Calculated properties

| Crystal | Space group | Theory | Remark | Formation energy from the elements [eV atom⁻¹] | measured |
|---|---|---|---|---|---|
| Cd4SnS4Se | R3m | HSE | doubtful: it includes the strain energy of another functional's geometry | -0.6 | - |
| AgScGe | P-62m, #189 | r²SCAN+SOC | - | -0.6 | - |
| Cu4PtPd5 | P2/m, #10 | PET-OMat-S (machine-learned potential) | - | 0.0 | - |
| CsK2AsO4 | I-42m | GGA-PBEsol | - | -1.7 | - |
| NiAuSn4 | P21/c | LDA | doubtful: it includes the strain energy of another functional's geometry | -0.1 | - |
| Ba2CaNbO6 | C2/m | GGA-PBEsol | - | -2.9 | - |
| Au7Pd2 | P-31m, #162 | r²SCAN | - | -0.1 | - |
| Mg2Si | P-62m | HSE | doubtful: it includes the strain energy of another functional's geometry | -0.1 | Mg2Si (cubic, Fm-3m): formation enthalpy = -63.59 kJ/mol |
| Sn4CuPd2 | R-3m, #166 | PET-OMat-S (machine-learned potential) | - | -0.3 | - |
| Ba2SiO2S2 | P21/m, #11 | MACE-MPA-0+D3(BJ) (machine-learned potential) | - | -2.5 | - |
| LuSc3In2F14 | Imm2 | SevenNet-0 (machine-learned potential) | - | -3.5 | - |
| TiZr3B2 | Cm, #8 | r²SCAN | - | -0.5 | - |
| K8Au4P2BiSb | Imm2 | LDA | doubtful: it includes the strain energy of another functional's geometry | -0.4 | - |
| TlLa5SeS3 | Cm, #8 | BLYP | doubtful: it includes the strain energy of another functional's geometry | -1.8 | - |
| GaIn3BP2As3 | C2, #5 | SG4 | doubtful: it includes the strain energy of another functional's geometry | 0.0 | - |
| ScLiNaSbS4 | P2/m, #10 | HSE | - | -1.3 | - |
| YSc2Hf3CN5 | Cm | TM | doubtful: it includes the strain energy of another functional's geometry | -1.8 | - |
| AlAg2La8 | C2/m, #12 | OFR2 | doubtful: it includes the strain energy of another functional's geometry | -0.2 | - |
| Sc4Zn3Si | R-3m | GAM | doubtful: it includes the strain energy of another functional's geometry | -0.3 | - |
| CaScZnGa | F-43m | LDA | doubtful: it includes the strain energy of another functional's geometry | -0.4 | - |
| Nb5Al | Cmmm | r²SCAN+SOC | doubtful: it includes the strain energy of another functional's geometry | -0.1 | - |
| alpha-zinc orthovanadate | - | HSE | - | -2.0 | - |
| VGaMgS3Se | Cm, #8 | MACE-MPA-0 (machine-learned potential) | - | -0.8 | - |
| CuCo4Sc5 | P4/mmm, #123 | r²SCAN | - | -0.3 | - |